Calculated properties

HSE06 hybrid DFT predicts that C16H12O3 (P21) has a calculated direct band gap of 2.48 eV and a bandgap calculated with spin–orbit coupling (SOC) of 2.48 eV.
HSE06 hybrid DFT predicts that cobalt(IV) oxide (Pbcn) has a calculated direct band gap of 0.49 eV.
HSE06 hybrid DFT predicts that Rb3TaH8 (C2/c) has a calculated direct band gap of 3.67 eV, a bandgap calculated with spin–orbit coupling (SOC) of 3.64 eV and a calculated minimum vertical band gap in the presence of SOC of 3.64 eV.
r²SCAN+U gives FrMnF3 (R-3m) a calculated direct band gap of 3.90 eV and a bandgap calculated with spin–orbit coupling (SOC) of 3.90 eV.
HSE06 hybrid DFT predicts that Bi2Ga2Al2O9 (Pbam) has a calculated direct band gap of 4.05 eV, a bandgap calculated with spin–orbit coupling (SOC) of 3.91 eV and a calculated minimum vertical band gap in the presence of SOC of 3.91 eV.
HSE06 hybrid DFT gives FeSn(BO3)2 (P-1) a calculated direct band gap of 3.02 eV and a bandgap calculated with spin–orbit coupling (SOC) of 3.02 eV.
HSE06 hybrid DFT gives K2FeC4O4 (Fddd) a calculated direct band gap of 4.69 eV and a bandgap calculated with spin–orbit coupling (SOC) of 4.64 eV.
HSE06 hybrid DFT predicts that Tl3Er2SbS6 (C2/m) (remark: 4f levels left out) has a calculated direct band gap of 1.75 eV, a bandgap calculated with spin–orbit coupling (SOC) of 1.27 eV and a calculated minimum vertical band gap in the presence of SOC of 1.64 eV.
HSE06 hybrid DFT gives RbTiCl3 (C2/m) a calculated direct band gap of 2.39 eV.
HSE06 hybrid DFT gives RbCuAuBr6 (P1) a calculated direct band gap of 2.04 eV and a bandgap calculated with spin–orbit coupling (SOC) of 1.85 eV.
HSE06 hybrid DFT gives Cs2Gd2TeS3 (P3m1) a calculated direct band gap of 1.67 eV and a bandgap calculated with spin–orbit coupling (SOC) of 1.45 eV.
HSE06 hybrid DFT gives Na3Dy3SnSe8 (R-3m) (remark: 4f levels left out) a calculated direct band gap of 0.83 eV.